Crystal	Space group	System	Method	Remark	Result
Ti2Pt2InSb	I-42d	conduction electrons	HSE06 + SOC	-	thermopower S with 1e+18 carriers/cm³ at 600 K -722 μV/K; thermopower S with 1e+19 carriers/cm³ at 600 K -523 μV/K; thermopower S with 1e+20 carriers/cm³ at 600 K -326 μV/K; thermopower S with 1e+21 carriers/cm³ at 600 K -143 μV/K
Cu2HgIn2S5	Cm	mobile holes (h⁺)	r2SCAN + SOC	The undoped crystal's own electrons and holes change the coefficient by 10 μV/K or more up to 10¹⁹ per cm³ at 300 K, up to 10²⁰ at 600 K and up to 10²⁰ at 900 K, and the second set's often at heavier doping and lower temperature too. Those values, of which some even have their sign reversed, hang on the gap, and on giving electrons and holes the same relaxation time. r2SCAN can close a real gap	thermopower S with 1e+19 carriers/cm³ at 600 K -4 μV/K
Lu2O2(O2)	C2/m	holes	HSE06 + SOC	-	thermopower S with 1e+18 carriers/cm³ at 600 K 749 μV/K; thermopower S with 1e+19 carriers/cm³ at 600 K 551 μV/K; thermopower S with 1e+20 carriers/cm³ at 600 K 355 μV/K; thermopower S with 1e+21 carriers/cm³ at 600 K 181 μV/K
tetragonal double perovskite Sr2ZnWO6	-	mobile holes (h⁺)	HSE06 + SOC	-	thermopower S with 1e+18 carriers/cm³ at 600 K 787 μV/K; thermopower S with 1e+19 carriers/cm³ at 600 K 588 μV/K; thermopower S with 1e+20 carriers/cm³ at 600 K 392 μV/K; thermopower S with 1e+21 carriers/cm³ at 600 K 204 μV/K